Q: What does r2SCAN+rVV10 give for ZnC₂O₄·4H₂O (P3₁21)?
A: The effective mass of electrons is 13.00 m0.